Computed values

Q: What does DFT (PBE) give for ordered Sn<sub>0.0625</sub>Ge<sub>0.8125</sub>Si<sub>0.125</sub> [P3m1]?
A: The lattice parameter along the a axis is 4.077 angstrom and the unit cell dimension c is 26.78 angstrom.

Task: estimate the DFT (PBEsol) result for V substituting for Sn in stannite Cu2CdSnSe4 [I-42m] (1 in 4).
Answer: lattice parameter along the a axis 5.781 angstrom, unit cell dimension c 11.29 angstrom, ⟨d<sub>NN</sub>⟩ (dopant site, 4-fold coordination) 2.367 angstrom and change in cell volume per atom -1.970 %

Task: estimate the DFT (PBEsol) result for Cr substituting for Re in Ti2ReB2 [P4/mbm] (1 in 6).
Answer: lattice parameter along the a axis 5.886 angstrom, unit cell dimension c 3.132 angstrom, ⟨d<sub>NN</sub>⟩ (dopant site, 12-fold coordination) 2.559 angstrom and change in cell volume per atom -0.739 %

Task: estimate the PBE+D3(BJ) result for a P<sub>Se</sub> center (site 2 of 3) in ZrHf<sub>2</sub>Se<sub>6</sub> [P-3m1] (16.7% P doping).
Answer: lattice parameter along the a axis 3.689 angstrom, unit cell dimension c 17.78 angstrom, ⟨d<sub>NN</sub>⟩ (dopant site, 3-fold coordination) 2.603 angstrom and change in cell volume per atom -4.075 %

Task: estimate the r2SCAN meta-GGA result for Ti<sub>2</sub>LiO<sub>4</sub> [I4<sub>1</sub>/amd].
Answer: lattice parameter along the a axis 5.928 angstrom and unit cell dimension c 8.383 angstrom

Task: estimate the DFT (PBE) result for ordered Hf<sub>0.75</sub>Zr<sub>0.25</sub>O<sub>2</sub> [I-42m].
Answer: lattice parameter along the a axis 5.101 angstrom and unit cell dimension c 10.50 angstrom

Q: What does DFT (PBEsol) give for Sc<sub>2</sub>YN<sub>3</sub> [P-3m1]?
A: The lattice parameter along the a axis is 3.256 angstrom and the unit cell dimension c is 7.974 angstrom.

Task: estimate the DFT (PBEsol) result for a Ni<sub>Co</sub> center in Al<sub>7</sub>Co [P-1] (substituted fraction x = 1/4).
Answer: lattice parameter along the a axis 2.819 angstrom, unit-cell parameter b 4.712 angstrom, unit cell dimension c 9.103 angstrom, ⟨d<sub>NN</sub>⟩ (dopant site, 12-fold coordination) 2.706 angstrom and change in cell volume per atom 0.292 %